Computed values

Within r²SCAN+rVV10, monoclinic Br6NaRb2Y [P21/c] is found to have an energy of formation of -2.1 eV per atom.